First-principles data

| Crystal | Space group | Functional | Volume-normalized absorption cross section of a small nanosphere in water (400–700 nm) [μm²/μm³] | Volume-normalized absorption cross section of a small nanosphere in water (700–1350 nm) [μm²/μm³] |
|---|---|---|---|---|
| Fe₄Rh₂Pd₃ intermetallic | P3̄m1 | r2SCAN | 12 | 4.7 |
| SrAg₂Al₂ intermetallic | P4/nmm | r2SCAN | 30 | 4.4 |